Simulation summary

Q: What does PET-OMAD-S (machine-learned potential) give for orthorhombic WNb<sub>3</sub> (Pmma, orthorhombic)?
A: The bulk modulus is 176 GPa.

Q: What does MACE-MPA-0 (machine-learned potential) give for tetragonal indium bismuthide (P4/nmm, tetragonal)?
A: The bulk modulus is 21 GPa.

Q: What does GGA-PBE give for bcc chromium?
A: The bulk modulus is 266 GPa.
As measured, it has a bulk modulus of 162.9 GPa (bcc, 300 K).

Q: What does SevenNet-l3i5 (machine-learned potential) give for rhombohedral ordered Mg<sub>0.2</sub>Zn<sub>0.8</sub>Se (R3m, rhombohedral)?
A: The bulk modulus is 54 GPa.

Task: estimate the CHGNet 0.3.0 (machine-learned potential) result for rhombohedral Li<sub>2</sub>VNbO<sub>6</sub> (R-3, rhombohedral) (on the lattice of Li2TaNbO6).
Answer: bulk modulus 55 GPa

Task: estimate the PET-MAD-S 1.6 (machine-learned potential) result for rhombohedral CdBe<sub>4</sub>S<sub>5</sub> (R3m, rhombohedral).
Answer: bulk modulus 83 GPa

Task: estimate the MACE-MPA-0+D3(BJ) (machine-learned potential) result for tetragonal Sn<sub>2</sub>GeSiO<sub>8</sub> (I-4, tetragonal).
Answer: bulk modulus 210 GPa

Q: What does GGA-PBEsol give for tetragonal ordered Ge<sub>0.75</sub>Si<sub>0.25</sub> (P-4m2, tetragonal)?
A: The bulk modulus is 74 GPa.

Task: estimate the PET-OMat-S (machine-learned potential) result for orthorhombic Ni<sub>5</sub>AuSn<sub>2</sub> (Amm2, orthorhombic).
Answer: bulk modulus 155 GPa

Q: What does DFT-LDA give for diamond cubic Si (Fd-3m)?
A: The bulk modulus is 97 GPa.
When it is measured, the bulk modulus is 98 GPa (cubic diamond, 298 K).

Task: estimate the GGA-PBEsol result for rhombohedral magnesium carbonate (R-3c, rhombohedral) (on the lattice of MgSiO3).
Answer: bulk modulus 162 GPa
Experimentally, unstrained MgCO3 (calcite type, R-3c) has a bulk modulus of 113.8 GPa (298 K, adiabatic, Hill average of single-crystal stiffnesses, ultrasonic pulse).

Task: estimate the PBE+D3(BJ) result for monoclinic AgInCl4 (C2/m).
Answer: bulk modulus 19 GPa

Task: estimate the PET-OMat-S (machine-learned potential) result for trigonal GaAl<sub>2</sub>Sb<sub>3</sub> (P3m1, trigonal).
Answer: bulk modulus 48 GPa

Q: What does SevenNet-0 (machine-learned potential) give for tetragonal Li<sub>2</sub>FeNiO<sub>4</sub> (I-4m2, tetragonal)?
A: The bulk modulus is 89 GPa.

Task: estimate the GGA-PBE result for zinc-blende cadmium oxide.
Answer: bulk modulus 94 GPa
As measured, CdO (halite, Fm-3m) has a bulk modulus of 148 GPa (static compression).

Q: What does GGA-PBE give for rock-salt ScAs (Fm-3m)?
A: The bulk modulus is 86 GPa.